{"compound": "Pb1 Se4 Sr4 Te1", "space_group": "I4/m", "method": "HSE06", "computed band gap [eV]": 2.33}
{"compound": "Cu3 Ge1 La2", "space_group": "Pmm2", "method": "r2SCAN", "intrinsic resistivity at 300 K [micro-ohm cm]": 53.2}
{"compound": "B5 N4 P1", "space_group": "I4̄m2", "method": "r2SCAN", "a [Å]": 2.689, "unit-cell edge length c [Å]": 19.11, "mass per unit volume [g/cm³]": 3.389, "avg. NN distance r_NN [Å]": 1.630}
{"compound": "Cu1 O1 Sc2", "space_group": "R3m", "system": "+1.5% (0001) biaxial strain", "method": "r2SCAN", "cell volume per atom [Å^3/atom]": 14.8}
{"compound": "NaLaTe2", "space_group": "P-3m1", "method": "WC", "computed band gap [eV]": 1.43}
{"compound": "S1 Se3 Sn1 Ta1", "space_group": "P3m1", "method": "r²SCAN+rVV10", "density of electronic states g(E) within roughly 0.2 eV on either side of the Fermi level [states/eV per atom]": 0.515}
{"compound": "RbK3Na2Sb2", "space_group": "P3m1", "method": "r2SCAN", "cell volume per atom [Å^3/atom]": 38.6}
{"compound": "Cs1 K1 Rb1 Sb1", "space_group": "F4̄3m", "method": "PBEsol", "ν (Hill average)": 0.247, "polycrystalline P-wave velocity [km/s]": 2.530, "S-wave velocity of the polycrystalline material [km/s]": 1.467, "Debye temperature derived from elastic moduli [K]": 141.2}
{"compound": "A15 Mo₃Ge", "method": "mBEEF", "formation energy from the elements [eV per atom]": -0.18, "experimental value": "formation enthalpy -21 kJ/mol, or -0.0544 eV/atom"}
{"compound": "Bi1 Cu1 O2", "space_group": "C2/m", "method": "PBEsol", "S-wave velocity of the polycrystalline material [km/s]": 1.513, "Debye temperature derived from elastic moduli [K]": 198.2}
{"compound": "Bi1 K1 Sr1", "space_group": "F4̄3m", "method": "vdW-DF2", "ν (Hill average)": 0.264, "polycrystalline P-wave velocity [km/s]": 2.835, "S-wave velocity of the polycrystalline material [km/s]": 1.605, "Debye temperature derived from elastic moduli [K]": 147.0}
{"compound": "Ag1 Ta3", "space_group": "Pm3̄n", "method": "r2SCAN", "remark": "without LO-TO splitting", "highest Γ-point phonon frequency [cm-1]": 224}